Calculated properties

With rev-vdW-DF2, we obtain for the band of the O-H stretch of OH bonded to Ga (one mode per cell) at the reacting site before the step O-H* + Si(OEt)4 → O-Si(OEt)3* + EtOH on amorphous InGaZnO4 with 6.9 OH/nm² (cell covering 1.2 square nanometres) (remark: such values missed their lab check in r2SCAN+rVV10; one small patch, and a learned potential made the glass) a harm. freq. of 3670 cm⁻¹. Calculations on the N–vacancy complex (N_O–Va_O) in hafnon (HfSiO4) (charge +3, C1 symmetry, local vibrational mode: the 2nd highest of 2, in a phonon gap) with RPBE at r²SCAN's lattice (remark: its lab check passed, but had no case like this) yield a harm. freq. of 762 cm⁻¹. Calculations on the band of the bend of NH bonded to two Si (the highest in wavenumber of 4 such; one mode per cell) at the reacting site after the step N-H* + SiCl4 → N-SiCl3* + HCl on β-Si3N4(0001) with 6.0 NH2 and 6.0 NH per nm² (1.5 nm² cell) with r²SCAN+rVV10 (remark: such values missed their lab check in r2SCAN+rVV10; the product may have lower forms) yield a harm. freq. of 1289 cm⁻¹. With r²SCAN+rVV10, we obtain for the band of the bend of SiH bonded to Ge and two Si (mixed with the bend of SiH bonded to three Si; 2 modes per cell) at the reacting site after the step SiHCl3(g) → SiHCl2* + Cl* (at two bonded surface atoms (bare Ge and bare Ge)) on otherwise H-terminated Si(110) (cell covering 1.3 square nanometres) (remark: the product may have lower forms) a harmonic freq. (intensity-weighted avg.) of 631 cm⁻¹ and a harmonic vibrational frequency upon H-to-D isotopic substitution of 476 cm⁻¹. With r2SCAN, we obtain for the Hf–O complex (Hf_In–O_i) in bixbyite In2O3 (charge -1, C1 symmetry, local vibrational mode: the 4th highest of 5, mostly of atoms other than the defect's O) (remark: its lab check passed, but had no case like this; may lie within the host's longitudinal optical band) a harm. freq. of 652 cm⁻¹ and a ¹⁸O-labelled mode wavenumber in the harmonic approximation (label replacing the ¹⁶O of the defect) of 649 cm⁻¹. With rev-vdW-DF2, we obtain for the band of the Si-O stretch of OH bonded to Si (mixed with the bend of OH bonded to Si; motion of the slab's own bonds; 5 modes per cell) at the reacting site before the step O-SiMe3* + SiCl4 → O-SiCl3* + SiMe3Cl (earlier: SiMe3(NMe2) binds at O-H and loses NMe2 as HNMe2) on α-cristobalite SiO2(101) with 4.9 single silanols per nm² (1.6 nm² cell) (remark: such values missed their lab check in r2SCAN+rVV10) a harmonic freq. (intensity-weighted avg.) of 895 cm⁻¹. With RPBE at r²SCAN's lattice, we obtain for O on F's site next to a vacancy of F in CaF2 (Fm-3m) (charge -1, C2v symmetry, local vibrational mode: the 2nd highest of 3) a harm. freq. of 467 cm⁻¹. With RPBE at r²SCAN's lattice, we obtain for a B dopant on a Mg site (B_Mg) in rocksalt MgO (charge +1, C3v symmetry, local vibrational mode: the 3rd highest of 3) (remark: its lab check passed, but had no case like this) a harm. freq. of 721 cm⁻¹. With RPBE, we obtain for the As–H complex (As_Ge–H_i) in diamond-cubic Ge (Fd-3m) (at the measured lattice, charge 0, C3v symmetry, local vibrational mode: the highest of 2, mainly a stretch of Ge-H) (remark: the cell may be too small) a harmonic vibrational frequency (64-site supercell, single k-point) of 1634 cm⁻¹. Calculations on the band of the in-plane vibration of H bonded to three Mo (the lower in wavenumber of 2 such; one mode per cell) at the reacting site after the step H2O → OH* + H* (H2O dissociates at a bond to H) on θ_O = 0.5 ML on Mo(110), threefold hollow sites, (2×1) (cell covering 1.1 square nanometres) with r²SCAN+rVV10 (remark: such values missed their lab check in r2SCAN+rVV10; the product may have lower forms) yield a harm. freq. of 596 cm⁻¹ and a harmonic vibrational frequency upon H-to-D isotopic substitution of 423 cm⁻¹. With RPBE at r²SCAN's lattice, we obtain for Hf on Y's site next to interstitial O in cubic Y2O3 (Ia-3) (charge -1, C1 symmetry, local vibrational mode: the 3rd highest of 3, mostly of atoms other than the defect's O) (remark: its lab check passed, but had no case like this; may lie within the host's longitudinal optical band) a harm. freq. of 620 cm⁻¹. With PBEsol at r²SCAN's lattice, we obtain for Mg on In's site next to O on P's site in zinc-blende InP (F-43m) (charge 0, C3v symmetry, local vibrational mode: the highest of 4, shared by the defect's Mg and O) (remark: may lie within the host's longitudinal optical band) a harmonic vibrational frequency (64-site supercell, single k-point) of 355 cm⁻¹. With r²SCAN+rVV10, we obtain for the band of the Hf-Cl stretch of Cl bonded to Hf (mixed with the La-O stretch of O bonded to Hf and two La; one mode per cell) at the reacting site after the step HfCl4 → HfCl3* + Cl* on bare hexagonal La2O3(0001) (1.2 nm² cell) (remark: such values missed their lab check in r2SCAN+rVV10; other bonds also changed, which the equation doesn't show; the product may have lower forms) a harm. freq. of 368 cm⁻¹. Calculations on the As–C complex (As_Ga–C_As) in zincblende GaAs (F-43m) (charge 0, C3v symmetry, local vibrational mode: the highest of 2, 2-fold degenerate) with HSE06 at r²SCAN's lattice yield a harmonic vibrational frequency (64-site supercell, single k-point) of 527 cm⁻¹. With r²SCAN+rVV10, we obtain for a gain peak (mostly the O-H stretch of hydrogen-bonded OH bonded to three Al) in the infrared difference spectrum (after less before, reacting groups only, field normal to the surface, 20 cm-1 line width) of the step O-SiMe3* + AlMe3 → O-AlMe2* + SiMe4 (earlier: SiMe3(NMe2) binds at O-H and loses NMe2 as HNMe2) on (0001)-oriented α-Al2O3 with a hydroxylated surface (15.3 bridging OH sites/nm²) (cell covering 1.4 square nanometres) (remark: such values missed their lab check in r2SCAN+rVV10; the product may have lower forms) a harm. freq. of 3257 cm⁻¹. Calculations on Li on Hf's site in monoclinic HfO2 (P21/c) (charge -1, C1 symmetry, local vibrational mode: the only one, mainly a stretch of O-O) with r2SCAN (remark: its lab check passed, but had no case like this; may lie within the host's longitudinal optical band) yield a harm. freq. of 863 cm⁻¹, a ¹⁸O-labelled mode wavenumber in the harmonic approximation (label replacing the ¹⁶O of the defect) of 839 cm⁻¹ and a harmonic LVM frequency (¹⁸O instead of ¹⁶O on one atom 1.49 Å away from the defect oxygen) of 838 cm⁻¹. With HSE06 at r²SCAN's lattice, we obtain for the Mg–vacancy complex (Mg_Si–Va_C) in 4H-SiC (4H polytype, charge -1, Cs symmetry, local vibrational mode: the highest of 3, mostly of atoms other than the defect's Mg, in a phonon gap) (remark: its lab check passed, but had no case like this) a harm. freq. of 704 cm⁻¹. Calculations on the band of the bend of OH bonded to two Zr (the 2nd highest in wavenumber of 3 such; 4 modes per cell) at the reacting site before the step O-H* + HfCl4 → O-HfCl3* + HCl on hydroxylated m-ZrO2(001) (7.5 μ-OH per nm²) (cell covering 1.1 square nanometres) with PBEsol (remark: such values missed their lab check in r2SCAN+rVV10) yield a harmonic freq. (intensity-weighted avg.) of 648 cm⁻¹. Calculations on the band of the C-O stretch of CO bonded to W (the higher in wavenumber of 2 such; one mode per cell) at the reacting site after the step W(CO)6 → W(CO)5* + CO* on Ru(0001) with no preadsorbed species (cell covering 1.0 square nanometres) with rev-vdW-DF2 (remark: such values missed their lab check in r2SCAN+rVV10; the product may have lower forms) yield a harm. freq. of 2047 cm⁻¹. With RPBE at r²SCAN's lattice, we obtain for the S–H complex (S_C–H_i) in cubic diamond (C) (charge 0, Cs symmetry, local vibrational mode: the 3rd highest of 3, a bend or wag of H across its bond to S) a harm. freq. of 1785 cm⁻¹. Calculations on a N dopant on a Se site (N_Se) in 2H-WSe2 (2H polytype, at the measured lattice, charge 0, C3v symmetry, local vibrational mode: the highest of 3) with RPBE yield a harm. freq. of 570 cm⁻¹. With RPBE at r²SCAN's lattice, we obtain for the Ga–N complex (Ga_Sn–N_O) in rutile SnO2 (charge +4, C1 symmetry, local vibrational mode: the highest of 4 found about its light atoms) (remark: its lab check passed, but had no case like this) a harm. freq. of 1226 cm⁻¹. With RPBE at r²SCAN's lattice, we obtain for the N–vacancy complex (N_O–Va_O) in tetragonal GeO2 (charge +1, nearly C2v symmetry, local vibrational mode: the only one) (remark: its lab check passed, but had no case like this) a harm. freq. of 932 cm⁻¹. With r2SCAN, we obtain for the W–H complex (W_Hf–H_i) in hafnium zirconium oxide (HfZrO4) (Pc) (polar orthorhombic phase, Hf and Zr in alternate (001) planes, charge -1, C1 symmetry, local vibrational mode: the 2nd highest of 3) a harm. freq. of 1485 cm⁻¹ and a harmonic frequency with the defect's H replaced by D of 1062 cm⁻¹.